{"compound": "La2HfO5", "space_group": "C2/c, #15", "system": "neutral hafnium interstitial, 48-atom host supercell", "method": "r²SCAN", "cell spin magnetic moment [μ_B]": 2}
{"compound": "C40 CrSi2", "space_group": "P6222", "system": "Pt substituting for Si, 1 in 18", "method": "LDA", "cell spin magnetic moment [μ_B]": 0.000, "maximum atom-resolved spin moment [μ_B]": 0.000}
{"compound": "trirutile WV2O6", "system": "manganese substitutional on tungsten, 1 out of 4", "method": "HSE12s", "cell spin magnetic moment [μ_B]": 17, "maximum atom-resolved spin moment [μ_B]": 3.690}
{"compound": "La2W2O9", "space_group": "P-1, #2", "system": "barium substitutional on lanthanum (site 2 of 2), 1 out of 4", "method": "r²SCAN", "cell spin magnetic moment [μ_B]": 1, "maximum atom-resolved spin moment [μ_B]": 0.532}
{"compound": "rock-salt rubidium bromide", "system": "sulfur substitutional on bromine, 1 out of 16", "method": "HSE", "cell spin magnetic moment [μ_B]": 1, "maximum atom-resolved spin moment [μ_B]": 0.509}
{"compound": "anorpiment (arsenic trisulfide)", "system": "lead substitutional on arsenic (site 1 of 4), 1 out of 16", "method": "MS-B86bl", "remark": "doubtful", "cell spin magnetic moment [μ_B]": 0.498, "maximum atom-resolved spin moment [μ_B]": 0.058}
{"compound": "potassium tetrafluoropalladate(II) (K2PdF4)", "space_group": "P4/mmm, #123", "system": "neutral missing fluorine atom, 28-atom host supercell", "method": "r²SCAN+D3(BJ)", "cell spin magnetic moment [μ_B]": 1, "maximum atom-resolved spin moment [μ_B]": 0.598}
{"compound": "elpasolite cesium sodium lanthanum chloride", "system": "neutral chlorine interstitial, 30-atom host supercell", "method": "HSE", "cell spin magnetic moment [μ_B]": 1}